Relaxed structures from a DFT study of the etch step (*N)2SiF2 + HF(g) + H2O(g) → (*N)SiF3 + *NH + H2O(g) (HF breaking the Si-N back bond, with H2O as the proton's relay; once the site has reacted with 1 HF; the site also has a dative bond to *NH) on amorphous Si3N4 with 4.3 NH2 and 4.3 NH per nm²

They can include metastable forms, forms that only their symmetry keeps from distorting, and reference structures, such as a clean host or a free molecule. Many lattices were held, and may come from another functional. Learned potentials proposed many of the starting structures, and made any amorphous part.

A slab (3 F, 30 H, 45 N, 1 O and 31 Si atoms), relaxed in r2SCAN+rVV10 with the first 39 atoms held:
110
Lattice="10.7284 0 0 0.5929 10.8538 0 0 0 25" pbc="T T F"
H 2.188 4.547 6
H 5.754 2.33 6.18
H 10.494 4.261 6.169
H 3.997 7.335 6.398
H 6.981 8.052 6.418
H 3.483 2.948 6.589
H 6.258 10.457 6.727
H 5.228 4.859 6.786
Si 1.007 4.577 6.898
H 1.956 8.568 7.009
H 10.335 1.802 7.179
N 3.734 6.919 7.282
Si 5.192 1.868 7.478
N 3.711 2.662 7.536
N 8.811 6.255 7.483
H 2.967 10.382 7.474
N 5.474 0.144 7.553
H 8.732 0.884 7.606
H 11.187 8.916 7.608
N 0.959 6.191 7.706
Si 7.428 7.49 7.714
N 8.138 0.096 7.828
Si 4.791 5.75 7.882
Si 2.231 7.385 7.867
N 10.335 8.554 8.019
N 1.193 3.546 8.275
Si 10.277 6.88 8.401
N 3.258 10.443 8.433
Si 10.619 2.415 8.501
N 6.178 6.616 8.522
Si 6.697 0.455 8.707
N 6.376 2.136 8.839
Si 2.889 3.427 8.774
Si 9.291 9.658 8.783
Si 8.696 4.95 8.914
N 7.897 8.588 8.904
N 9.094 3.269 8.985
N 3.942 4.813 9.137
N 2.371 7.853 9.543
Si 2.254 0.792 9.607
N 0.542 1.158 9.558
Si 3.482 9.265 9.646
Si 7.515 3.017 9.814
N 9.783 5.973 9.784
N 7.267 4.739 9.889
N 3.044 2.282 9.998
N 4.985 8.635 9.971
Si 6.629 8.941 10.017
Si 6.405 6.201 10.219
N 7.092 10.543 10.348
N 9.632 10.597 10.279
Si 3.922 5.075 10.82
N 3.438 10.584 10.803
Si 10.512 0.3 10.888
Si 2.038 7.056 11.115
N 4.984 6.269 11.209
N 6.904 7.64 11.174
N 2.329 5.305 11.329
Si 10.05 5.771 11.444
N 7.69 2.467 11.466
N 0.987 9.704 11.539
Si 8.424 10.368 11.481
Si 3.496 2.411 11.645
Si 4.804 7.967 11.621
N 0.444 7.043 11.706
N 4.568 3.758 11.79
N 10.472 4.124 11.811
N 3.1 8.034 12.122
N 4.698 1.357 12.201
N 9.02 8.811 12.154
N 10.416 1.366 12.271
Si 9.367 2.796 12.318
Si 10.679 8.568 12.32
Si 4.371 10.773 12.281
Si 6.104 2.8 12.374
Si 1.366 4.278 12.441
Si 7.95 7.544 12.532
N 2.126 2.727 12.613
N 8.806 6.103 12.562
H 4.415 4.213 12.732
N 5.244 9.331 12.669
F 6.621 4.336 12.79
Si 2.153 9.39 12.792
H 6.212 9.627 12.803
N 7.406 0.025 13.046
H 8.465 5.307 13.096
N 2.308 0.011 13.294
Si 1.201 1.408 13.271
H 6.929 0.839 13.382
N 0.85 8.817 13.803
H 8.543 10.444 13.776
F 6.221 2.373 13.949
N 8.923 3.237 13.922
N 1.235 4.919 14.02
N 7.115 7.609 14.064
H 0.529 5.621 14.188
H 6.331 8.25 14.151
F 4.157 4.772 14.291
H 8.226 2.65 14.365
H 9.761 3.216 14.508
H 2.102 5.139 14.498
H 0.978 8.101 14.507
H 5.071 4.992 14.748
H 6.554 6.108 14.781
H 7.756 7.79 14.832
N 0.701 1.814 14.859
H 6.844 4.592 14.895
O 6.273 5.279 15.274
H 0.318 1.052 15.405
H 1.4 2.305 15.404

A slab (3 F, 30 H, 45 N, 1 O and 31 Si atoms), relaxed in r2SCAN+rVV10 with the first 39 atoms held:
110
Lattice="10.7284 0 0 0.5929 10.8538 0 0 0 25" pbc="T T F"
H 2.188 4.547 6
H 5.754 2.33 6.18
H 10.494 4.261 6.169
H 3.997 7.335 6.398
H 6.981 8.052 6.418
H 3.483 2.948 6.589
H 6.258 10.457 6.727
H 5.228 4.859 6.786
Si 1.007 4.577 6.898
H 1.956 8.568 7.009
H 10.335 1.802 7.179
N 3.734 6.919 7.282
Si 5.192 1.868 7.478
N 3.711 2.662 7.536
N 8.811 6.255 7.483
H 2.967 10.382 7.474
N 5.474 0.144 7.553
H 8.732 0.884 7.606
H 11.187 8.916 7.608
N 0.959 6.191 7.706
Si 7.428 7.49 7.714
N 8.138 0.096 7.828
Si 4.791 5.75 7.882
Si 2.231 7.385 7.867
N 10.335 8.554 8.019
N 1.193 3.546 8.275
Si 10.277 6.88 8.401
N 3.258 10.443 8.433
Si 10.619 2.415 8.501
N 6.178 6.616 8.522
Si 6.697 0.455 8.707
N 6.376 2.136 8.839
Si 2.889 3.427 8.774
Si 9.291 9.658 8.783
Si 8.696 4.95 8.914
N 7.897 8.588 8.904
N 9.094 3.269 8.985
N 3.942 4.813 9.137
N 2.371 7.853 9.543
Si 2.259 0.794 9.605
N 0.546 1.156 9.558
Si 3.479 9.265 9.648
Si 7.51 3.02 9.821
N 9.791 5.971 9.779
N 7.27 4.744 9.897
N 3.059 2.28 9.996
N 4.981 8.638 9.969
Si 6.625 8.948 10.01
Si 6.406 6.211 10.216
N 7.093 10.547 10.347
N 9.634 10.59 10.279
Si 3.928 5.074 10.82
N 3.436 10.587 10.805
Si 10.515 0.289 10.882
Si 2.034 7.056 11.12
N 4.989 6.265 11.209
N 6.887 7.657 11.166
N 2.332 5.303 11.325
Si 10.034 5.772 11.441
N 7.687 2.487 11.485
N 0.986 9.693 11.545
Si 8.427 10.35 11.482
Si 3.503 2.412 11.644
Si 4.829 7.962 11.626
N 0.439 7.029 11.735
N 4.582 3.76 11.801
N 10.466 4.126 11.802
N 3.107 8.027 12.123
N 9.01 8.787 12.141
N 4.686 1.362 12.245
N 10.419 1.363 12.259
Si 9.39 2.791 12.321
Si 10.668 8.564 12.335
Si 4.375 10.766 12.277
Si 6.126 2.808 12.423
Si 1.363 4.273 12.422
N 8.762 6.078 12.533
Si 7.922 7.541 12.55
N 2.112 2.718 12.586
H 4.413 4.193 12.746
N 5.244 9.334 12.671
H 8.216 5.277 12.839
Si 2.156 9.374 12.797
F 6.609 4.322 12.922
H 6.207 9.615 12.857
N 7.453 0.019 13.047
Si 1.206 1.383 13.248
N 2.906 10.852 13.3
H 7.009 0.842 13.403
N 0.849 8.823 13.809
H 8.52 10.362 13.778
F 6.259 2.303 13.976
N 9.067 3.143 13.963
N 1.225 4.897 14.016
N 7.121 7.592 14.049
H 0.651 5.725 14.113
H 6.292 8.133 14.244
H 9.349 4.059 14.285
H 8.227 2.835 14.43
F 4.092 4.448 14.425
H 2.109 5.038 14.495
H 0.948 8.141 14.549
H 7.157 6.759 14.617
N 0.91 1.683 14.926
H 3.839 3.568 14.914
H 3.996 1.712 15.069
H 0.161 2.353 15.091
H 0.701 0.826 15.429
H 2.53 2.183 15.379
O 3.504 2.406 15.528

A slab (3 F, 28 H, 45 N and 31 Si atoms), relaxed in r2SCAN+rVV10 with the first 39 atoms held:
107
Lattice="10.7284 0 0 0.5929 10.8538 0 0 0 25" pbc="T T F"
H 2.188 4.547 6
H 5.754 2.33 6.18
H 10.494 4.261 6.169
H 3.997 7.335 6.398
H 6.981 8.052 6.418
H 3.483 2.948 6.589
H 6.258 10.457 6.727
H 5.228 4.859 6.786
Si 1.007 4.577 6.898
H 1.956 8.568 7.009
H 10.335 1.802 7.179
N 3.734 6.919 7.282
Si 5.192 1.868 7.478
N 3.711 2.662 7.536
N 8.811 6.255 7.483
H 2.967 10.382 7.474
N 5.474 0.144 7.553
H 8.732 0.884 7.606
H 11.187 8.916 7.608
N 0.959 6.191 7.706
Si 7.428 7.49 7.714
N 8.138 0.096 7.828
Si 4.791 5.75 7.882
Si 2.231 7.385 7.867
N 10.335 8.554 8.019
N 1.193 3.546 8.275
Si 10.277 6.88 8.401
N 3.258 10.443 8.433
Si 10.619 2.415 8.501
N 6.178 6.616 8.522
Si 6.697 0.455 8.707
N 6.376 2.136 8.839
Si 2.889 3.427 8.774
Si 9.291 9.658 8.783
Si 8.696 4.95 8.914
N 7.897 8.588 8.904
N 9.094 3.269 8.985
N 3.942 4.813 9.137
N 2.371 7.853 9.543
Si 2.241 0.79 9.618
N 0.528 1.144 9.573
Si 3.473 9.256 9.633
Si 7.526 3.035 9.784
N 9.802 5.944 9.777
N 7.25 4.735 9.857
N 3.086 2.245 10.011
N 4.958 8.614 10.011
Si 6.623 8.918 10.04
Si 6.416 6.195 10.212
N 9.62 10.552 10.302
N 7.061 10.542 10.354
Si 3.932 5.056 10.834
N 3.376 10.552 10.818
Si 10.497 0.275 10.915
Si 1.955 7.057 11.087
N 6.993 7.591 11.1
N 2.318 5.342 11.28
N 5.013 6.246 11.264
N 8.025 2.589 11.38
Si 10.033 5.745 11.441
Si 8.387 10.375 11.497
N 4.626 3.723 11.634
Si 4.689 7.914 11.631
N 0.909 9.678 11.627
Si 3.572 2.424 11.666
N 11.091 7.06 11.691
N 10.591 4.158 11.857
H 7.264 2.871 12
N 2.996 7.975 12.157
N 10.472 1.369 12.284
Si 9.523 2.842 12.279
N 8.908 8.86 12.306
Si 4.184 10.605 12.33
Si 1.487 4.305 12.439
Si 10.568 8.549 12.37
N 4.438 1.212 12.55
H 5.072 4.013 12.496
N 8.691 6.009 12.466
Si 7.898 7.501 12.534
N 2.156 2.701 12.598
N 5.177 9.253 12.62
Si 2.025 9.292 12.893
N 7.481 0.324 12.964
H 7.374 1.317 12.979
H 8.618 5.328 13.223
Si 1.207 1.398 13.269
H 5.773 9.158 13.434
N 2.786 10.756 13.381
H 8.618 10.844 13.746
N 8.931 3.305 13.842
N 0.733 8.698 13.873
N 1.587 5.091 13.965
H 2.169 5.916 14.026
N 7.062 7.631 14.034
Si 4.901 1.544 14.124
F 6.074 2.62 14.164
H 8.208 2.767 14.3
H 6.638 6.811 14.446
H 9.686 3.461 14.503
H 0.812 7.914 14.508
H 1.675 4.514 14.79
H 7.501 8.193 14.75
F 5.346 0.278 14.948
N 0.73 1.897 14.85
F 3.806 2.23 15.044
H 10.697 1.358 15.247
H 1.5 1.893 15.511

A slab (3 F, 28 H, 45 N and 31 Si atoms), relaxed in r2SCAN+rVV10 with the first 39 atoms held:
107
Lattice="10.7284 0 0 0.5929 10.8538 0 0 0 25" pbc="T T F"
H 2.188 4.547 6
H 5.754 2.33 6.18
H 10.494 4.261 6.169
H 3.997 7.335 6.398
H 6.981 8.052 6.418
H 3.483 2.948 6.589
H 6.258 10.457 6.727
H 5.228 4.859 6.786
Si 1.007 4.577 6.898
H 1.956 8.568 7.009
H 10.335 1.802 7.179
N 3.734 6.919 7.282
Si 5.192 1.868 7.478
N 3.711 2.662 7.536
N 8.811 6.255 7.483
H 2.967 10.382 7.474
N 5.474 0.144 7.553
H 8.732 0.884 7.606
H 11.187 8.916 7.608
N 0.959 6.191 7.706
Si 7.428 7.49 7.714
N 8.138 0.096 7.828
Si 4.791 5.75 7.882
Si 2.231 7.385 7.867
N 10.335 8.554 8.019
N 1.193 3.546 8.275
Si 10.277 6.88 8.401
N 3.258 10.443 8.433
Si 10.619 2.415 8.501
N 6.178 6.616 8.522
Si 6.697 0.455 8.707
N 6.376 2.136 8.839
Si 2.889 3.427 8.774
Si 9.291 9.658 8.783
Si 8.696 4.95 8.914
N 7.897 8.588 8.904
N 9.094 3.269 8.985
N 3.942 4.813 9.137
N 2.371 7.853 9.543
Si 2.217 0.789 9.615
N 0.505 1.136 9.586
Si 3.454 9.273 9.659
N 9.792 5.975 9.784
Si 7.533 3.009 9.857
N 7.284 4.742 9.928
N 2.992 2.3 10.038
N 4.948 8.635 9.989
Si 6.6 8.934 9.994
Si 6.401 6.188 10.217
N 7.061 10.535 10.345
N 9.637 10.474 10.318
Si 3.855 5.095 10.839
N 3.36 10.581 10.835
Si 10.503 0.245 10.935
Si 1.95 7.096 11.101
N 8.341 2.396 11.234
F 5.987 2.623 11.165
N 2.24 5.358 11.247
N 4.987 6.232 11.22
N 6.872 7.657 11.161
Si 10.004 5.783 11.449
Si 8.387 10.32 11.472
Si 4.781 7.938 11.63
N 0.939 9.634 11.621
Si 3.239 2.409 11.723
N 11.091 7.058 11.761
H 7.76 1.862 11.877
N 10.539 4.196 11.857
N 4.169 3.869 12.123
N 3.057 7.992 12.15
Si 9.633 2.775 12.277
N 8.906 8.853 12.341
N 10.471 1.254 12.353
N 4.388 1.373 12.415
Si 10.583 8.561 12.421
Si 4.221 10.727 12.358
Si 1.396 4.339 12.459
N 8.702 6.064 12.527
Si 7.843 7.521 12.578
N 1.913 2.688 12.7
Si 5.487 2.814 12.733
H 8.114 5.259 12.731
N 5.172 9.317 12.687
N 7.268 0.408 12.838
H 6.26 0.517 12.868
H 3.732 4.344 12.933
Si 2.081 9.297 12.887
H 6.131 9.55 12.909
F 6.612 3.983 12.962
Si 1.137 1.291 13.428
N 2.824 10.754 13.409
H 7.632 0.14 13.744
N 9.186 3.077 13.923
N 1.828 5.063 13.948
N 0.777 8.749 13.889
N 6.915 7.44 14.001
H 1.757 6.064 14.065
H 8.992 4.044 14.151
F 5.54 2.481 14.313
H 8.453 2.502 14.321
H 6.14 8.027 14.261
H 7.217 6.832 14.745
H 0.808 8.109 14.669
H 1.65 4.555 14.805
N 0.771 1.557 15.06
H 10.651 2.053 15.289
H 1.042 0.859 15.734

A slab (3 F, 28 H, 45 N and 31 Si atoms), relaxed in r2SCAN+rVV10 with the first 39 atoms held:
107
Lattice="10.7284 0 0 0.5929 10.8538 0 0 0 25" pbc="T T F"
H 2.188 4.547 6
H 5.754 2.33 6.18
H 10.494 4.261 6.169
H 3.997 7.335 6.398
H 6.981 8.052 6.418
H 3.483 2.948 6.589
H 6.258 10.457 6.727
H 5.228 4.859 6.786
Si 1.007 4.577 6.898
H 1.956 8.568 7.009
H 10.335 1.802 7.179
N 3.734 6.919 7.282
Si 5.192 1.868 7.478
N 3.711 2.662 7.536
N 8.811 6.255 7.483
H 2.967 10.382 7.474
N 5.474 0.144 7.553
H 8.732 0.884 7.606
H 11.187 8.916 7.608
N 0.959 6.191 7.706
Si 7.428 7.49 7.714
N 8.138 0.096 7.828
Si 4.791 5.75 7.882
Si 2.231 7.385 7.867
N 10.335 8.554 8.019
N 1.193 3.546 8.275
Si 10.277 6.88 8.401
N 3.258 10.443 8.433
Si 10.619 2.415 8.501
N 6.178 6.616 8.522
Si 6.697 0.455 8.707
N 6.376 2.136 8.839
Si 2.889 3.427 8.774
Si 9.291 9.658 8.783
Si 8.696 4.95 8.914
N 7.897 8.588 8.904
N 9.094 3.269 8.985
N 3.942 4.813 9.137
N 2.371 7.853 9.543
Si 2.217 0.789 9.615
N 0.505 1.135 9.586
Si 3.454 9.273 9.659
N 9.793 5.974 9.783
Si 7.534 3.009 9.854
N 7.283 4.742 9.927
N 2.992 2.3 10.038
N 4.948 8.634 9.989
Si 6.6 8.933 9.994
Si 6.401 6.188 10.216
N 7.059 10.535 10.344
N 9.636 10.474 10.319
Si 3.854 5.096 10.839
N 3.359 10.581 10.836
Si 10.503 0.244 10.935
Si 1.949 7.097 11.101
N 8.338 2.395 11.232
F 5.987 2.626 11.165
N 2.239 5.358 11.247
N 4.987 6.232 11.221
N 6.873 7.655 11.16
Si 10.004 5.781 11.448
Si 8.386 10.317 11.472
Si 4.782 7.939 11.63
N 0.938 9.633 11.622
Si 3.237 2.408 11.723
N 11.089 7.058 11.762
H 7.759 1.858 11.873
N 10.538 4.194 11.858
N 4.165 3.869 12.124
N 3.057 7.992 12.151
Si 9.628 2.774 12.276
N 8.904 8.85 12.34
N 10.468 1.253 12.353
N 4.386 1.374 12.417
Si 10.581 8.56 12.422
Si 4.22 10.728 12.359
Si 1.395 4.337 12.457
N 8.698 6.059 12.521
Si 7.843 7.517 12.579
N 1.913 2.687 12.702
Si 5.487 2.816 12.73
H 8.115 5.249 12.722
N 5.173 9.318 12.686
N 7.269 0.405 12.837
H 6.262 0.519 12.867
H 3.726 4.343 12.933
Si 2.08 9.296 12.888
H 6.13 9.552 12.916
F 6.598 4.003 12.958
Si 1.134 1.29 13.427
N 2.823 10.754 13.409
H 7.634 0.14 13.743
N 9.169 3.079 13.918
N 1.827 5.063 13.947
N 0.775 8.748 13.89
N 6.945 7.453 14.02
H 9.006 4.051 14.147
H 1.756 6.065 14.061
F 5.576 2.465 14.305
H 8.416 2.525 14.309
H 6.137 8.002 14.264
H 7.114 6.697 14.664
H 0.802 8.117 14.676
H 1.641 4.558 14.804
N 0.761 1.559 15.057
H 10.631 2.042 15.279
H 1.036 0.867 15.736

A slab (3 F, 28 H, 45 N and 31 Si atoms), relaxed in r2SCAN+rVV10 with the first 39 atoms held:
107
Lattice="10.7284 0 0 0.5929 10.8538 0 0 0 25" pbc="T T F"
H 2.188 4.547 6
H 5.754 2.33 6.18
H 10.494 4.26 6.169
H 3.997 7.335 6.398
H 6.981 8.052 6.418
H 3.483 2.948 6.589
H 6.258 10.457 6.727
H 5.228 4.858 6.786
Si 1.007 4.578 6.898
H 1.956 8.568 7.009
H 10.335 1.802 7.178
N 3.734 6.919 7.282
Si 5.192 1.868 7.478
N 3.711 2.662 7.536
N 8.811 6.255 7.483
H 2.967 10.382 7.474
N 5.474 0.144 7.553
H 8.732 0.884 7.606
H 11.187 8.916 7.608
N 0.959 6.191 7.706
Si 7.428 7.49 7.714
N 8.138 0.096 7.828
Si 4.791 5.75 7.882
Si 2.231 7.385 7.867
N 10.335 8.554 8.019
N 1.193 3.546 8.276
Si 10.277 6.88 8.401
N 3.258 10.443 8.433
Si 10.619 2.415 8.501
N 6.178 6.616 8.522
Si 6.696 0.455 8.708
N 6.376 2.136 8.84
Si 2.89 3.427 8.774
Si 9.291 9.658 8.783
Si 8.696 4.95 8.914
N 7.897 8.588 8.904
N 9.094 3.269 8.985
N 3.942 4.813 9.137
N 2.371 7.853 9.543
Si 2.217 0.789 9.615
N 0.505 1.136 9.586
Si 3.454 9.273 9.658
N 9.792 5.975 9.784
Si 7.533 3.009 9.857
N 7.284 4.742 9.928
N 2.992 2.3 10.038
N 4.948 8.635 9.989
Si 6.6 8.934 9.995
Si 6.401 6.188 10.216
N 7.061 10.535 10.345
N 9.636 10.474 10.318
Si 3.855 5.095 10.838
N 3.36 10.581 10.835
Si 10.503 0.245 10.935
Si 1.95 7.096 11.101
N 8.342 2.396 11.234
F 5.987 2.62 11.165
N 2.241 5.358 11.247
N 4.987 6.232 11.22
N 6.873 7.656 11.161
Si 10.005 5.783 11.448
Si 8.387 10.319 11.472
Si 4.781 7.938 11.63
N 0.939 9.633 11.621
Si 3.239 2.409 11.723
N 11.091 7.058 11.762
H 7.762 1.861 11.876
N 10.54 4.196 11.855
N 4.169 3.869 12.123
N 3.056 7.992 12.15
Si 9.633 2.775 12.277
N 8.906 8.853 12.342
N 10.471 1.253 12.353
N 4.387 1.372 12.416
Si 10.582 8.56 12.421
Si 4.22 10.727 12.359
Si 1.396 4.338 12.458
N 8.701 6.063 12.526
Si 7.843 7.52 12.578
N 1.913 2.688 12.701
Si 5.487 2.814 12.732
H 8.113 5.257 12.727
N 5.172 9.316 12.687
N 7.267 0.408 12.838
H 6.26 0.516 12.867
H 3.734 4.344 12.933
Si 2.081 9.297 12.887
H 6.13 9.548 12.913
F 6.613 3.983 12.959
Si 1.137 1.29 13.428
N 2.824 10.754 13.408
H 7.633 0.142 13.744
N 9.19 3.079 13.923
N 1.828 5.064 13.947
N 0.776 8.749 13.889
N 6.919 7.439 14.003
H 1.755 6.066 14.062
H 8.994 4.045 14.15
F 5.54 2.482 14.313
H 8.459 2.502 14.323
H 6.135 8.015 14.261
H 7.209 6.813 14.737
H 0.805 8.113 14.672
H 1.648 4.558 14.804
N 0.771 1.553 15.06
H 10.654 2.054 15.292
H 1.041 0.854 15.733
